Calculated properties

[HISS] Ti2PtPdGa2 in P-6m2, Ga-site Hg (Hg_Ga) (next to 3 Pd, 2 Pt and 6 Ti), 12.5% Hg: density of states within about 0.4 eV of the Fermi energy = 0.437 states/eV per atom
[rMS-RPBEl] rutile-type iridium dioxide, O-site C (C_O), 12.5% C: density of states within about 0.4 eV of the Fermi energy = 0.436 states/eV per atom
[HSE] MgSc2TaN4 in P2/m, neutral Sc monovacancy (V_Sc) (site 2 of 2), 32-atom cell: density of states within about 0.4 eV of the Fermi energy = 0.045 states/eV per atom
[HISS] HfZr7N8 in P-6m2: density of states within about 0.4 eV of the Fermi energy = 0.193 states/eV per atom
[HSE] TiAl3-type Pd3In, Pd-site Sn (Sn_Pd) (site 2 of 2), 1 in 24: density of states within about 0.4 eV of the Fermi energy = 0.279 states/eV per atom
[HISS] InB5P3As3 in Cm, Te substituting for As (next to 3 B and 1 In), 1 in 9: density of states within about 0.4 eV of the Fermi energy = 0.142 states/eV per atom
[GGA-PBEsol] FeRh4ZnIn2 in P4/mmm, neutral Rh monovacancy (V_Rh), 32-atom cell: density of states within about 0.4 eV of the Fermi energy = 0.467 states/eV per atom, spin polarization near EF = -33.23 %, total magnetic moment per cell = 16.4 μB, maximum site-projected spin moment = 3.238 μB
[r2SCAN+rVV10] TaMnCo2 in Fm-3m: density of states within about 0.4 eV of the Fermi energy = 0.428 states/eV per atom, spin polarization near EF = 73.71 %, maximum site-projected spin moment = 3.618 μB
[GGA-PBEsol] Hf4Ir4Co2Ni2AlGa3 in Fmm2: density of states within about 0.4 eV of the Fermi energy = 0.534 states/eV per atom, spin polarization near EF = 8.67 %, maximum site-projected spin moment = 1.019 μB, ΔH_mix relative to Hf2Ir2CoNiAl2 (P-4m2) and Hf2Ir2CoNiGa2 (P-4m2) = -1.617 meV/atom
[GGA-PBEsol] Sr3Ti2RhO9 in P-3m1, Ti-site Bi (Bi_Ti), 1 in 6: density of states within about 0.4 eV of the Fermi energy = 0.274 states/eV per atom, spin polarization near EF = -25.71 %, total magnetic moment per cell = 1.965 μB, maximum site-projected spin moment = 0.344 μB
[GGA-PBEsol] MoPd7 in Fmmm, Pd-site Zn (Zn_Pd) (next to 2 Mo and 10 Pd), 1 in 28 (remark: doubtful: it relaxed to a cell whose proportions differ from the given one's by over 8%): density of states within about 0.4 eV of the Fermi energy = 0.958 states/eV per atom
[GGA-PBEsol] WTi3O8 in Pmm2, neutral O monovacancy (V_O) (site 1 of 6), 24-atom cell: density of states within about 0.4 eV of the Fermi energy = 0.062 states/eV per atom, total magnetic moment per cell = 0.000 μB, maximum site-projected spin moment = 0.000 μB
[HSE] Ba3ScSn2O9 in P-3m1, Sn-site Ge (Ge_Sn), 1 in 6: density of states within about 0.4 eV of the Fermi energy = 0.494 states/eV per atom
[optB86b-vdW] V4PS8 in F-43m, neutral vanadium monovacancy (v_V), 26-atom cell: density of states within about 0.4 eV of the Fermi energy = 0.549 states/eV per atom, spin polarization near EF = -10.17 %, total magnetic moment per cell = 2.932 μB, maximum site-projected spin moment = 0.594 μB
[r2SCAN+SOC] Hf3ZrN2 in P-3m1: density of states within about 0.4 eV of the Fermi energy = 0.599 states/eV per atom
[r2SCAN-L] Rb2LiHgF6 in Fm-3m: density of states within about 0.4 eV of the Fermi energy = 0.466 states/eV per atom